Crystal	Symmetry	Functional	Result
rock-salt NbC	No. 225	r2SCAN	rms Fermi velocity 8.56 10⁵ m/s; Drude plasma frequency for E ∥ a 7.71 eV; plasma frequency along the b axis 7.71 eV; plasma frequency for light polarized along c 7.71 eV
MgSc₃N	No. 221	r2SCAN	rms Fermi velocity 1.13 10⁵ m/s
Pd₅Se₄	No. 14	r2SCAN	rms Fermi velocity 3.69 10⁵ m/s; Drude plasma frequency for E ∥ a 2.91 eV; plasma frequency along the b axis 2.78 eV; plasma frequency for light polarized along c 2.50 eV
Sn₄Ni₃	No. 12	r2SCAN	rms Fermi velocity 6.44 10⁵ m/s; Drude plasma frequency for E ∥ a 4.08 eV; plasma frequency along the b axis 5.74 eV; plasma frequency for light polarized along c 4.85 eV